According to r²SCAN+rVV10 with HSE06 band edges, an Y6WO12(01-12)/zirconium triselenide (001) junction has a VBO (Y6WO12 relative to ZrSe3) of -0.256 eV and a CBO (Y6WO12 relative to ZrSe3) of 3.21 eV.
At the r²SCAN+rVV10 level, a neodymium monoselenide (100)/6H silicon carbide (10-10) junction (remark: this method failed a lab check: work of separation) shows a work of separation W_sep of 2.49 J m⁻².
According to r²SCAN+rVV10, a molybdenum disilicide (110)/trititanium aluminide (0001) junction, fit 3 has a work of separation W_sep of 4.19 J m⁻², a shortest nearest-neighbour distance across the interface of 2.51 angstrom and a junction contact potential of -0.214 eV.
At the r²SCAN+rVV10 with HSE06 band edges level, molybdenum diselenide (0001) covered by YPt3(111) (remark: this method failed a lab check: a barrier's change between two metals on one substrate) shows an n-type Schottky barrier height of 0.491 eV and a p-type Schottky barrier height of 0.911 eV.
According to r²SCAN+rVV10, Pm-3m HoHg(110) on Pm-3m YbHg(110) has a work of separation W_sep of 2.25 J m⁻², a shortest nearest-neighbour distance across the interface of 3.14 angstrom and a junction contact potential of 0.371 eV.
At the r²SCAN level, Pt3Ir on amorphous HfO2 (remark: a learned potential made the glass) shows a vacuum work function of the separated metal slab of 5.30 eV and an unrelaxed work of separation of 1.53 J m⁻².
At the r²SCAN+rVV10 level, a triclinic HZO(001) [baddeleyite (001)]/bismuth germanate (100) junction shows a work of separation W_sep of 1.42 J m⁻², a shortest nearest-neighbour distance across the interface of 1.75 angstrom and an interface dipole potential of -0.309 eV.
At the r²SCAN+rVV10 level, a triiron silicide (110)/silver indium sulfide (110) junction (remark: this method failed a lab check: work of separation) shows a work of separation W_sep of 1.84 J m⁻².
At the r²SCAN+rVV10 with HSE06 band edges level, magnesium stannide (111) covered by PdCoO2(01-15) (remark: this method failed a lab check: a barrier's change between two metals on one substrate) shows an n-type Schottky barrier height of 0.150 eV and a p-type Schottky barrier height of -0.109 eV.
According to r²SCAN, Mn5Ge3 in P6_3/mcm, #193 has a crystallographic density D_x of 7.30 g/cm^3, an energy relative to the most stable decomposition products of -32 meV/atom, an energy of cohesion of 3.67 eV per atom and a Fermi-level density of states of 0.41 per eV per atom.
At the r²SCAN level, Zr2S in P6_3/mmc, #194 shows a rigidity modulus of 67 GPa and an elastic modulus (E) of 172 GPa.
At the r²SCAN+rVV10 with HSE06 band edges level, tetragonal zirconia(001) covered by PrMg(100) (remark: this method failed a lab check: a barrier's change between two metals on one substrate; 4f levels left out) shows an n-type Schottky barrier height of 0.652 eV and a p-type Schottky barrier height of 5.04 eV.
At the r²SCAN with HSE06 band edges level, Tb on AlP(110) (remark: this method failed a lab check: a barrier's change between two contacts on one III–V crystal; this method failed a lab check: a barrier's change between two nitrides or other such compounds on Si or Ge; 4f levels left out) shows an n-type Schottky barrier height of 0.503 eV and a p-type Schottky barrier height of 1.75 eV.
According to r²SCAN+rVV10 with HSE06 band edges, a Ca3GeO(121)/tin dioxide (110) junction has a VBO (Ca3GeO relative to SnO2) of 3.52 eV and a CBO (Ca3GeO relative to SnO2) of 1.28 eV.
According to r²SCAN+rVV10, a magnesium(10-10)/ScAlCO(01-12) junction has a shortest nearest-neighbour distance across the interface of 2.11 angstrom and an interface dipole potential of 0.853 eV.
At the r²SCAN+rVV10 level, a Nb3Pt(100)/tellurium dioxide (100) junction (remark: this method failed a lab check: work of separation) shows a work of separation W_sep of 4.80 J m⁻².
According to r²SCAN+rVV10 with HSE06 band edges, I-4 ZnIn2Se4(100) on F-43m GaAs(100), fit 2 has a VBO (ZnIn2Se4 relative to GaAs) of -0.712 eV and a CBO (ZnIn2Se4 relative to GaAs) of -0.202 eV.
According to r²SCAN+rVV10, a vertical tungsten ditelluride/molybdenum diselenide heterostructure of monolayers has a binding energy between the layers of 17.5 meV Å⁻², an interlayer distance d of 3.69 angstrom and an interface dipole energy of -0.0994 eV.
According to an estimate of the branch point (r²SCAN+rVV10), SrGeSe2 in Pmc2_1, #26 has an E_CNL − E_V of 0.73 eV.
At the r²SCAN+rVV10 with HSE06 band edges level, Cmce LaOS(201) on Fm-3m AgCl(110) shows a VBO (LaOS relative to AgCl) of 1.35 eV and a CBO (LaOS relative to AgCl) of 1.50 eV.
At the r²SCAN+rVV10 with HSE06 band edges level, Cm InGa3N4(010) [wurtzite (11-20)] on I41/amd TiO2(112) shows a VBO (InGa3N4 relative to TiO2) of 1.42 eV and a CBO (InGa3N4 relative to TiO2) of 0.0184 eV.
At the r²SCAN+rVV10 level, a palladium(100)/cubic zinc sulfide (100) junction, fit 2 shows a shortest nearest-neighbour distance across the interface of 2.27 angstrom and an interface dipole potential of -1.29 eV.
At the r²SCAN+rVV10 level, molybdenum(110) deposited on N-terminated ε-Fe2N-structured ditantalum nitride (11−21) shows a work of separation W_sep of 3.78 J m⁻², a work of adhesion W_ad (at most 2γ_metal) of 3.78 J m⁻², a contact angle (CA) of 83.0 ° and an equilibrium interfacial distance d_0 of 1.47 angstrom.
According to r²SCAN+rVV10, a dinickel silicide (100)/bismuth oxyiodide (001) junction (remark: this method failed a lab check: work of separation) has a work of separation W_sep of 0.732 J m⁻².
According to HSE06 + spin-orbit coupling, ZnO/Cd0.1875Zn0.8125O on ZnO(0001) (remark: this method failed a lab check: barrier for holes) has a VBO (ZnO relative to Cd0.1875Zn0.8125O) of -0.0956 eV.
According to r²SCAN, the palladium silicide/cadmium telluride (001) interface has an interfacial energy per unit area (γ_int) of 0.879 J m⁻².
According to r²SCAN+rVV10, a TiRu(111)/ruthenium(0001) junction has a work of separation W_sep of 4.68 J m⁻², a shortest nearest-neighbour distance across the interface of 2.43 angstrom and a junction contact potential of -0.815 eV.
At the r²SCAN+rVV10 level, a gold(111)/zinc silicon arsenide (110) junction, fit 2 (remark: this method failed a lab check: work of separation) shows a work of separation W_sep of 1.37 J m⁻².
According to r²SCAN+rVV10, a calcium magnesium nitride (10-11)/calcium oxide (100) junction has a work of separation W_sep of 1.40 J m⁻², a shortest nearest-neighbour distance across the interface of 2.02 angstrom and an interface dipole potential of 0.642 eV.
According to r²SCAN+rVV10 with HSE06 band edges, a silicon disulfide (010)/NaMgAs(101) junction, fit 3 has a VBO (SiS2 relative to NaMgAs) of -3.20 eV and a CBO (SiS2 relative to NaMgAs) of -1.08 eV.
At the r²SCAN+rVV10 level, a NiMnSb(110)/Sc5Si3(10-10) junction shows a work of separation W_sep of 2.61 J m⁻², a shortest nearest-neighbour distance across the interface of 2.62 angstrom and a junction contact potential of 1.41 eV.
At the r²SCAN+rVV10 with HSE06 band edges level, a ruthenium diphosphide (010)/copper indium diselenide (103) junction shows a VBO (RuP2 relative to CuInSe2) of -0.367 eV and a CBO (RuP2 relative to CuInSe2) of -0.0631 eV.